DFT results

| Formula | Space group | System | measured | Theory | Enthalpy of formation [eV/atom] |
|---|---|---|---|---|---|
| CsRb2KS4 | P3m1, no. 156 | - | - | r²SCAN+rVV10 | -1.11 |
| Pb2MnF6 | I4/mmm, no. 139 | - | - | r²SCAN+U | -2.65 |
| Be2PdS3 | P42/mmc, no. 131 | - | - | r²SCAN | -0.95 |
| palladium hydride | Fm-3m, no. 225 | - | - | PBE | -0.06 |
| Fe4Co3Al | Im-3m, no. 229 | - | - | r²SCAN | -0.15 |
| Mg(BF4)Br | P42/mmc | - | - | r²SCAN | -2.93 |
| YNiAl2 | Cmcm, no. 63 | - | - | PBE | -0.66 |
| SrCa | P-3m1, no. 164 | - | - | r²SCAN+rVV10 | 0.01 |
| molybdenum trifluoride | Cmmm, no. 65 | - | - | r²SCAN+U | -2.73 |
| AgPd2Br5 | Fdd2, no. 43 | spin-restricted | - | r²SCAN+rVV10 | -0.32 |
| Ca122 | I4/mmm, no. 139 | - | - | r²SCAN | -0.58 |
| KInSn2S6 | C2/m, no. 12 | - | - | r²SCAN+rVV10 | -0.80 |
| Li2B2S5 | Cmcm, no. 63 | - | - | PBE | -0.72 |
| NiRh2Te4 | Fd-3m, no. 227 | - | - | PBE | -0.36 |
| inverse spinel nickel aluminate | Imma, no. 74 | - | NiAl2O4 (Fd-3m): formation enthalpy = -1915.9 kJ/mol, or -2.8367 eV/atom (298 K) | r²SCAN+U | -2.77 |
| ThB12 | Fm-3m | - | - | r²SCAN | -0.26 |